Calculated properties

At the HSE06 level, O_i near the Al2SiO5/GaN(0001) interface (1.3 Å into the GaN from interface 2, the N face, (000-1), of GaN against Al2SiO5, bonded to 4 Ga at charge +2, bonded to 3 Ga at charge -2) (remark: one site in one model; includes a wider rearrangement of the stack; this method missed its lab check) shows a transition level above valence band of GaN (0/-2) of 2.60 eV, a transition level below conduction band of GaN (0/-2) of 0.61 eV, a transition level above valence band of amorphous Al2SiO5 (0/-2) of 3.55 eV and a transition level below conduction band of amorphous Al2SiO5 (0/-2) of 2.17 eV.
At the TASK level, O_i near the Al2O3/GaN(0001) interface (0.0 Å into the GaN from interface 2, the N face, (000-1), of GaN against Al2O3, bonded to 3 Ga at charge +2, bonded to 3 Al at charge -2) (remark: one site in one model; its depth differs with its charge; the same calculation in HSE06 missed its lab check) shows a transition level above valence band of GaN (0/-2) of 0.92 eV.
According to HISS, an O vacancy with added 2 H near the interface of SiO2 on GaN(1-100) (0.7 Å into the amorphous SiO2 from interface 1) (remark: one site in one model; one charge is only metastable; the passivant doesn't stay bonded at the defect; includes a wider rearrangement of the stack; the same calculation in HSE06 missed its lab check) has a transition level above valence band of GaN (+3/+2) of -1.25 eV.
According to r²SCAN, a Ga vacancy near the interface of pseudomorphic Al0.25Ga0.75N on GaN(0001) (1.6 Å into the Al0.25Ga0.75N from interface 1, the Ga face, (0001), of GaN against Al0.25Ga0.75N, at a site bonded to 4 N) (remark: one site in one model; one charge is only metastable; the defect moves or rebonds away from this site; a broken-symmetry spin state; the same calculation in HSE06 missed its lab check) has a transition level above valence band of GaN (+2/+1) of -0.10 eV.
According to TASK, interstitial H near the interface of HfO2 on GaN(0001) (4.6 Å into the amorphous HfO2 from interface 2, the N face, (000-1), of GaN against HfO2, bonded to 1 O at charge +1, bonded to 3 Hf at charge -1) (remark: one site in one model; one charge is only metastable; the H stays a proton, with its electrons on the stack's own atoms; the same calculation in HSE06 missed its lab check) has a transition level above valence band of GaN (+1/0) of 3.88 eV.
At the HSE06 level, nitrogen vacancy near the Si3N4/GaN(1-100) interface (in the GaN, 0.5 Å away from interface 2, site bonded to 3 gallium and 1 silicon atoms) (remark: one site in one model; includes a wider rearrangement of the stack; involves a charge at which the stack's own anions bond to each other; not converged with the cell's size; this method missed its lab check) shows a transition level above valence band of GaN (+3/+1) of 1.38 eV, a transition level below conduction band of GaN (+3/+1) of 1.83 eV, a transition level above valence band of amorphous Si3N4 (+3/+1) of 0.37 eV and a transition level below conduction band of amorphous Si3N4 (+3/+1) of 4.07 eV.
According to HISS, interstitial H near the pseudomorphic Al0.5Ga0.5N/GaN(0001) interface (6.3 Å into Al0.5Ga0.5N off interface 1, where GaN presents its Ga face (0001) to Al0.5Ga0.5N, +1 configuration bonded to 1 Ga + 1 N, -1 configuration bonded to 1 Al + 2 Ga) (remark: one site in one model; its depth differs with its charge; the same calculation in HSE06 missed its lab check) has a transition level above valence band of GaN (+1/-1) of 3.37 eV.